r²SCAN+rVV10 predicts that ZrSe2S (P21/m) has a formation energy of -1.33 eV per atom.
LDA (charged gate) predicts that F|Si1Ge2Si1|NC at −2% strain with 19×10¹² electrons per cm² has a gate voltage of 0.512 V and a capacitance-equivalent thickness of 1.76 nm.
HSE predicts that CaBeH4 (I41/a) has a computed band gap of 4.00 eV.
rev-vdW-DF2 predicts that TlAl3P2S2 (I-4m2) has a volume of 22.1 Å³ per atom.
GGA-PBE predicts that CsPt (Cmcm) has a magnetic moment of 0.00 μB per atom.
r²SCAN predicts that LaCu2P2 (P4/nmm) has a magnetic moment of 0.00 μB per atom.
r²SCAN+rVV10 gives Cs2PdBr4F2 (I4/mmm) a formation energy of -1.53 eV per atom.
r²SCAN predicts that a (001)-oriented surface of AcMgSi (P4/nmm) has a surface energy of 0.76 J/m².
r²SCAN gives MgOs3B4 (Cmcm) a magnetic moment of 0.00 μB per atom.
r²SCAN+rVV10 gives Ba2ThC6 (Cmmm) a formation energy of -0.16 eV per atom.
r²SCAN gives K6Gd4O9 (P2/m) a volume of 18.0 Å³ per atom.
RPBE predicts that a (001)-oriented surface of SrLaSb (I4/mmm) (remark: on (001), nearest to Sb and Sr) has a barrier to splitting gaseous NH3 in RPBE of 0.86 eV, a barrier to splitting adsorbed NH3 in RPBE of 1.41 eV and a transition-state energy for splitting NH3 in RPBE of 0.86 eV.
HSE06+D3 gives CdInAlTe4 (I-4) a volume of 31.8 Å³ per atom.
PBEsol gives Si: the Si(001) surface with 1 N and 3 H added, structure 266717 an energy from the start of -0.32 eV.
r²SCAN predicts that PbF4 (I4/mmm) has a formation energy of -2.04 eV per atom. In the lab, PbF4 (I4/mmm) shows a formation enthalpy of -225.1 kcal/mol (single crystal, 298 K).
r²SCAN+rVV10 gives LaCoSn2 (Cmcm) a volume of 23.1 Å³ per atom.